Crystal  Space group  System  Method  Remark  Result
gaseous triaz  -  name: the neutral radical of the 1,3-diisopropyltriazenido ligand  CCSD(T)//ωB97X-D3(BJ)  -  adiabatic ionization energy 6.49 eV; adiabatic electron affinity 1.95 eV
N dangling bond (backed by three Si) with S in place of the N near the interface of Si3N4 on Si(111)  -  5.1 Å into the amorphous Si3N4 from interface 1  HSE  one site in one model; shallow levels aren't counted  stable charge across the gap of Si 0.00 e
F solute at the (11-23)[1-100] symmetrical tilt grain boundary in hcp Ru  -  one solute atom per 0.83 nm²  RPBE  only its sign in r2SCAN was checked against measurements  Rice-Wang change in the work of separation per solute atom (negative if embrittling) (solute at its most stable site on either fracture surface) -3.62 eV
bixbyite indium oxide  -  Mg–vacancy defect pair (Mg_{In}–V_{In}), on the In site with 6 O neighbours at a mean 2.18 Å and the In site with 6 O neighbours at a mean 2.19 Å, net spin 3 μB at charge +1 and 2 μB at charge 0  DD-r2SCAN  the same atoms are lower as another defect; the carrier changes its orbital on the way; the host also self-traps holes; from an extrapolated curve; such barriers missed their lab check, and real ones can be far lower  classical capture barrier from the configuration-coordinate curves (hole capture at charge 0) 0.02 eV
α-quartz silica  #154  N–Sn defect pair (N_{O}–Sn_{Si}), in its lowest form at each charge  r²SCAN  its two charges lie on unlike sites or axes; not checked against measurements  transition level above valence band (0/-1) 2.77 eV; pressure coefficient of the transition level's height above the valence band (0/-1) 15 meV/GPa; pressure coefficient of the transition level's depth below the conduction band (0/-1) 78 meV/GPa
monoclinic hafnium oxide  -  N–Ta defect pair (N_{O}–Ta_{Hf}), charge +1, spin 1/2, on the O site with 3 Hf at a mean 2.08 Å, about C1 symmetry, nucleus: O with 3 Hf at 2.05 to 2.13 Å, 2.79 Å from the atom with the most spin  HSE  this charge is never the stable one  principal ¹⁷O hyperfine value (smallest in size) -2.12 MHz; principal ¹⁷O hyperfine value (middle in size) -2.30 MHz; principal ¹⁷O hyperfine value (largest in size) -14.8 MHz; core-polarization part of the isotropic ¹⁷O hyperfine coupling 3.32 MHz
fluorine diffusion toward the stepped Mo(321) surface from below  -  the most weakly bound atom of an adsorbed layer of 10.8 F atoms/nm² (6 per cell), with the others left on the surface, from its most stable site 2.15 to 4.3 Å deep to that up to 2.15 Å deep  rev-vdW-DF2 + harmonic transition-state theory  not checked against measurements  log10 of the rate constant in s⁻¹ (200 °C) 9.7; log10 of the rate constant in s⁻¹ (300 °C) 10.3; log10 of the rate constant in s⁻¹ (400 °C) 10.7
wurtzite ZnS with Cd on 16.7% of the cation sites  -  stress-free, one quasi-random Zn40Cd8S48 cell, uniform polarization reversal through the layered hexagonal structure  r²SCAN  not checked against measurements  switching barrier 318.9 meV per formula unit; energy of the reversed state relative to the start, with the dopants left in place 0.1 meV per formula unit; spontaneous polarization (half the charge switched along c) 61.5 μC/cm²
In_Hf substitutional defect in amorphous Hf41Si11N48  -  mean over sites  r²SCAN  not checked against measurements; a learned potential made the glass; other atoms move most in some hops; some hops end in hardly any well; some hops differ from the host atom's; sites were chosen for an easy hop of the host's atom  activation energy of the vacancy hop relative to Hf's own (barrier difference less binding) -1.36 eV
clean Al(111) surface  -  surface Al atom (bonded to 6 Al, and to Cl of the adsorbate; 0.3 Å above the adsorbate-free surface's top heavy atom) beside the adsorbed product of the step TiCl4 → TiCl3* + Cl*, coverage 0.91 per nm²  r2SCAN+rVV10  the product may have lower forms  shortest bond length Al-Al 2.81 Å; longest bond length Al-Al 2.87 Å; bond length Al-Cl (to the adsorbate) 2.19 Å
HCOOH* → HCO* + OH* step on acac-precovered Ir(111) (1.9 acac nm⁻²)  -  1.61 nm² cell, acac: acetylacetonate  harmonic transition-state theory on RPBE//rev-vdW-DF2  any barrier to entering the layer is left out  log10 of the reaction probability per collision from the gas (300 °C, if the layer doesn't block it) -10.3
silicon  -  S–Sb defect pair (S_{Si}–Sb_{Si}), charge 0, spin 1/2, about C3v symmetry, nucleus: Si with 4 Si at 2.35 to 2.37 Å, 3.75 Å from the atom with the most spin, mean of 6 alike  DD-PBE0 on HSE06 geometries  the cell is far too small for this state; the isotropic part lacks core polarization  isotropic ²⁹Si hyperfine coupling a -15.2 MHz; axial ²⁹Si hyperfine coupling b (A∥ = a + 2b) -0.70 MHz
an O vacancy near the interface of amorphous Al2O3 on ZnO(11-20)  -  0.8 Å into the amorphous Al2O3 from interface 2, at a site bonded to 2 Al + 1 Zn  TASK  one site in one model; includes a wider rearrangement of the stack; not converged with the cell's size; a lower structure may be missing; the same calculation in HSE06 missed its lab check  transition level above valence band of ZnO (+2/0) 1.92 eV
gaseous Rh(CH3O)3  -  -  PW6B95-D3(BJ)//ωB97X-D3(BJ)  -  energy of the triplet relative to the singlet 28.9 kJ/mol
cuprous oxide  #224  Zn substituting for Cu (Zn_{Cu}), charge -1  r²SCAN  -  Bader charge of O (mean over 2 atoms 2.0 Å from the defect's centre) -1.13 e; Bader charge of Cu (one atom 2.5 Å from the defect's centre) 0.50 e; Bader charge of Cu (mean over 4 atoms 2.7 Å from the defect's centre) 0.52 e; Bader charge of Cu (mean over 2 atoms 3.1 Å from the defect's centre) 0.53 e; Bader charge of O (mean over 2 atoms 3.2 Å from the defect's centre) -1.09 e; Bader charge of Cu (one atom 3.4 Å from the defect's centre) 0.54 e
clean (001)-oriented C54 TiSi2 surface  -  surface Ti atom (bonded to 8 Si, and to O and C of the adsorbate; level with the adsorbate-free surface's top heavy atom) beside reacted W(CO)6 (split into C6O5W (on Si and Ti) and O (on Si and Ti)), coverage 0.64 per nm²  PBEsol ΔSCF on r2SCAN+rVV10 geometries  its lab check passed, but had no case like this; the thin slab distorts; the surface is metastable, as it has a lower form; other products may be lower  core-level Ti 2p3/2 binding-energy shift (relative to the substrate's own line) 0.65 eV
SiI2CH3* on Si-terminated Mo5Si3(110)  -  -  rev-vdW-DF2  some starts fell apart, so it may be short-lived  net Bader charge on the adsorbate -0.24 e; work function change on adsorption (one adsorbate per 1.01 nm²) -0.12 eV; highest harmonic wavenumber of the adsorbate 3025 cm-1
the aqueous cleavage of the Si-F bond of Si(OH)3-F by water  -  1 further explicit water, in pure water, associative path  r2SCAN-D4/SMD//B3LYP-D4  this method missed its lab check; in ωB97M-V/SMD it lies below a neighboring minimum, so is no barrier from that side  Gibbs energy of the first transition state relative to the separated reactants (Si-O forms, 25 °C) 32.4 kJ/mol
RuAl (CsCl-type) Σ7(321)[-111] STGB with Ni substituted for Ru  -  1.0 solute atoms per nm²  PBEsol + Landauer transport  the same calculation in r2SCAN missed its lab check on pure metals' clean boundaries; may not be converged  specific resistance added to the clean boundary's -0.15 fΩ m²; specific resistance 0.919 fΩ m²; mean electron reflection probability 55.7 %; Landauer conductance per area 0.6057 ×10¹⁵ S/m²
Hf2Si2O5N2 with an amorphous structure  -  reaction Si-O + H2 → Si-H + H-O of one molecule with one Si-O bond, at one 1.64 Å bond picked for a low transition state, with the attacked Si bonded to 3 O and 1 N, and the leaving O to 1 Si and 2 Hf at angles of 90° and 138° to the bond, at the transition state  r2SCAN+rVV10  a learned potential made the glass; other bonds change too; the attacked bond doesn't fully break  imaginary wavenumber with the rest of the glass held still 871 cm-1; distance from the attacked Si to the leaving O 1.69 Å; distance from the attacked Si to the molecule's attacking H 2.55 Å; distance from the molecule's attacking H to the transferred H 1.26 Å; distance from the leaving O to the transferred H 1.12 Å
α-alumina  -  C–Mg defect pair (C_{Al}–Mg_{Al}), charge -1, C1 symmetry  r²SCAN  -  mean distance from C to 3 O neighbours (for the defect's C) 1.403 Å; net spin moment 1 μB
pristine (10-10) facet of β-phase Si3N4  -  surface Si atom (bonded to 3 N, and to Cl of the adsorbate; 0.4 Å above the adsorbate-free surface's top heavy atom; Si-N 1.69 to 1.76 Å, Si-adsorbate Cl 2.04 Å; one of 2 alike) beside reacted ZrCl4 (split into Cl2Zr (on N and Si) and 2 × Cl (on Si)), coverage 0.76 per nm²  r2SCAN on r2SCAN+rVV10 geometries  other products may be lower  Bader charge of Si (ground state) 3.06 e; Bader charge of Si (with the core hole, counting its charge) 2.91 e
amorphous InGaZnO4 with 6.9 OH per nm²  -  band of the antisymmetric Ga-C stretch of CH3 bonded to Ga (one mode per cell) at the reacting site before the step O-GaMe2* + H2O → O-GaMe(OH)* + CH4 (earlier: GaMe3 binds at O-H and loses Me as CH4), 1.2 nm² cell  r2SCAN+rVV10  such values missed their lab check in r2SCAN+rVV10; one small patch, and a learned potential made the glass  harmonic wavenumber 602 cm-1; harmonic wavenumber with D in place of H 550 cm-1
amorphous oxide of Ga and Zn in the atomic ratio 5:1  -  O atom (bonded to 2 Ga and 1 Zn; to 3 Ga and 1 Zn without the defect; 3.21 Å from the defect) at interstitial H (charge -1; as H on metal; nearest metals Zn at 1.7 Å, Ga at 1.7 Å, Ga at 2.6 Å, Ga at 2.6 Å and Ga at 3.3 Å)  LAK on r2SCAN geometries  such values missed their lab check; a learned potential made the glass; usually not the lowest form at this charge  quadrupole coupling C_Q of ¹⁷O -2.67 MHz
HfF4(-111)  -  reaction Hf(hfac)3* + F* → Hf vacancy + HfF(hfac)3(g) at a top Hf atom (originally bonded to 6 F), 1.78 nm² cell  RPBE//r2SCAN+rVV10  not checked against measurements; a state may be metastable  desorption energy of the etch product -1.69 eV
single H atom inserted into amorphous W36Si14N50  -  in one cell, at the most stable site, with nearby atoms N 1.03, Si 2.23, W 2.63 Å away, without zero-point energy  r²SCAN  not checked against measurements; a learned potential made the glass  solution energy at the most stable site (per atom, from H2 gas) -0.47 eV
product complex (PC) for the ligand exchange Ga(C2H5)3(g) + Ga(CH3)3(g) → Ga(C2H5)2(CH3)(g) + Ga(C2H5)(CH3)2(g)  -  singlet  ωB97M-V//ωB97X-D3(BJ)  not checked against measurements  enthalpy at 298 K relative to the separated reactants -36.1 kJ/mol
aluminum nitride  #186  Na_i at the ⟨c⟩ screw threading dislocation core, Burgers vector [0001], line along [0001], lowest core structure found, one defect per 10.0 Å of line  r²SCAN  this method missed its lab check in Si; the core shifts or is rebuilt, so it depends on the defects' spacing  binding energy to the dislocation (positive if they attract, Fermi level at mid-gap, charge -1 at the core and +1 in the bulk) 4.31 eV; binding energy to the dislocation (positive if they attract, charge +1) 3.72 eV; binding energy to the dislocation (positive if they attract, charge -1) 8.97 eV
amorphous In-Ga-Zn-O (In:Ga:Zn = 1:1:4)  -  Zn atom (neighbours O at 1.96, 1.98 and 1.99 Å; H at 1.64 Å; nearest metal Zn at 2.97 Å; 1.64 Å from the defect) at interstitial H (charge -1; as H on metal; nearest metals Zn at 1.6 Å, Zn at 1.7 Å, Ga at 3.0 Å, Ga at 3.1 Å and Zn at 3.6 Å)  HSE06 ΔSCF on r2SCAN geometries  not checked against measurements; a learned potential made the glass; usually not the lowest form at this charge; without the cell's charged background, about 0.2 eV higher per unit of positive charge  core-level Zn 2p binding-energy shift (relative to its element's mean in the defect-free film) -0.08 eV
o-Hf0.5Zr0.5O2(100)/a-Al2O3 heterostructure  -  Al atom (bonded to 5 O at 1.82 to 2.02 Å; 2.9 Å from the defect's centre; 2.3 Å into the amorphous Al2O3 from the interface) at interstitial O (charge 0; 4.1 Å into the amorphous Al2O3 from the interface) in a stack  HSE06 ΔSCF  atoms' shifts narrowly missed their lab check; one small model of the interface; the alloy is an ordered stand-in; a lower structure may be missing; the frozen core made Al's shifts 12% off in test molecules  core-level Al 2p binding-energy shift (relative to the mean line inside the amorphous Al2O3 without the defect) 0.52 eV
amorphous CaMgSi2O6 with one added Mo atom  -  charge +2, Fermi level at mid-gap, mean over cells' lowest sites  r²SCAN  not checked against measurements; a learned potential made the glass  solution energy (against bulk Mo) 2.01 eV; solution energy (against a free Mo atom) -3.60 eV
cubic scandium oxide  #206  H–H defect pair (H_{i}–H_{i}), charge 0, C1 symmetry, local vibrational mode: the 2nd highest of 4, a rattling of H2 mixed with its rotation, which is far from harmonic  PBEsol at r2SCAN's lattice  the structure may be metastable in r2SCAN  harmonic wavenumber 1065 cm-1